| formula | symmetry | case | functional | remark | near-Fermi-level density of states (DOS, window half-width ≈ 0.4 eV) [states/eV per atom] |
|---|---|---|---|---|---|
| IrCuAl2 | Cmme | substitutional Pb impurity at the Al site (12-fold site), sublattice concentration 1/16 | GGA-PBE | - | 0.150 |
| omega-Ti | - | neutral H in an interstitial position, calculated in a cell of 36 atoms | GGA-PBEsol | - | 1.102 |
| BaPtSb | P-6m2 | neutral Sb vacancy defect, calculated in a cell of 24 atoms | r²SCAN | - | 0.509 |
| Ge-I | - | substitutional B, sublattice concentration 1/32 | GGA-PBEsol | - | 0.142 |
| HfTiTe4 | P-3m1 | neutral Te vacancy (next to 3 Hf), 24-atom cell | PBE+D3(BJ) | - | 0.513 |
| TiNbN2 | I41/amd | S substituting for N, 25% S | optB86b-vdW | - | 0.457 |
| NbWSe4 | P-6m2 | substitutional Mo impurity at the W site, sublattice concentration 1/4 | r2SCAN+rVV10 | doubtful: the cells may differ in a second way, such as a distortion that only some of them made, so their differences needn't come from the stated change | 0.352 |
| Pt2Ga3 | P-3m1 | - | GGA-PBEsol | - | 0.220 |
| CaF2-type CoSi2 | - | substitutional Zn impurity at the Co site, sublattice concentration 1/8 | GGA-PBEsol | - | 0.261 |
| NbMoSe4 | P-6m2 | substitutional Sb impurity at the Se site (next to 3 Mo), 6.25% Sb substitution | optB88-vdW | doubtful | 0.516 |
| TiP-type HfP | P63/mmc | - | r2SCAN+D3(BJ)-ATM+SOC | - | 0.267 |
| Ti2NbMoN4 | P-3m1 | - | LAK | - | 0.570 |
| Pd2As | P31m | - | GGA-PBEsol | - | 0.511 |
| TiCuAl4 | Cmmm | neutral Al vacancy (site 3 of 5), 24-atom cell | GGA-PBE | - | 0.438 |
| ZrN | P6_3/mmc | neutral Zr vacancy defect, calculated in a cell of 36 atoms | GGA-PBEsol | - | 0.276 |
| LiFeP | P4/nmm | - | vdW-DF-cx | - | 0.590 |